First-principles data

| Crystal | Method | Remark | Result |
|---|---|---|---|
| amorphous Al2O3-Y2O3-P2O5 (molar ratio 63:29:8) | r2SCAN with HSE06's shift | a learned potential made the glass | calculated E_Tauc 6.09 eV; index of refraction (n) for 633 nm light 1.747 |
| amorphous TiO2-HfO2-Al2O3 (molar ratio 71.1:25.8:3.1) | r2SCAN with HSE06's shift | a learned potential made the glass | calculated E_Tauc 4.07 eV; index of refraction (n) for 633 nm light 2.291 |
| amorphous Zr0.57Hf0.43O2 | r2SCAN with HSE06's shift | a learned potential made the glass | calculated E_Tauc 5.13 eV; index of refraction (n) for 633 nm light 2.168 |
| amorphous Te63Ge28Sb9 | r2SCAN with HSE06's shift | a learned potential made the glass; this method failed a lab check: Tauc gap, between like materials | calculated E_Tauc 0.412 eV |
| amorphous Si0.95Mg0.05O0.88N0.72 | r2SCAN with HSE06's shift | a learned potential made the glass | calculated E_Tauc 4.93 eV; index of refraction (n) for 633 nm light 1.737 |
| amorphous Al2O3-SiO2-BaO-SrO (molar ratio 50.4:24.1:18:7.5) | r2SCAN with HSE06's shift | a learned potential made the glass | calculated E_Tauc 5.88 eV; index of refraction (n) for 633 nm light 1.646 |
| amorphous Se38Sb33Ge29 | r2SCAN with HSE06's shift | a learned potential made the glass; this method failed a lab check: Tauc gap, between like materials | calculated E_Tauc 0.417 eV |
| amorphous Ta37Hf35Al28 oxide | r2SCAN with HSE06's shift | a learned potential made the glass | calculated E_Tauc 4.89 eV; index of refraction (n) for 633 nm light 2.022 |
| amorphous Al2O3-SiO2-SrO (molar ratio 29:36.1:34.8) | r2SCAN with HSE06's shift | a learned potential made the glass | calculated E_Tauc 5.70 eV; index of refraction (n) for 633 nm light 1.622 |
| amorphous Al2O3-SiO2-Na2O (molar ratio 42.2:51.9:5.9) | r2SCAN with HSE06's shift | a learned potential made the glass | calculated E_Tauc 6.06 eV; index of refraction (n) for 633 nm light 1.579 |
| amorphous Li2O-doped SiO2 (7.5 mol% Li2O) | r2SCAN with HSE06's shift | a learned potential made the glass | calculated E_Tauc 7.30 eV; index of refraction (n) for 633 nm light 1.499 |
| amorphous Te53Ge32Se15 | r2SCAN with HSE06's shift | a learned potential made the glass; this method failed a lab check: Tauc gap, between like materials | calculated E_Tauc 0.615 eV |
| amorphous Al2O3-La2O3-Sc2O3 (31 mol% La2O3 and 7 mol% Sc2O3, balance Al2O3) | r2SCAN with HSE06's shift | a learned potential made the glass | calculated E_Tauc 5.93 eV; index of refraction (n) for 633 nm light 1.834 |
| amorphous Zr53Si30Al17 oxide | r2SCAN with HSE06's shift | a learned potential made the glass | calculated E_Tauc 5.43 eV; index of refraction (n) for 633 nm light 1.909 |
| amorphous Si0.92B0.08O0.28N1.12 | r2SCAN with HSE06's shift | a learned potential made the glass | calculated E_Tauc 4.75 eV; index of refraction (n) for 633 nm light 1.919 |
| amorphous Si0.84Al0.16O0.75N0.78 | r2SCAN with HSE06's shift | a learned potential made the glass | calculated E_Tauc 5.48 eV; index of refraction (n) for 633 nm light 1.795 |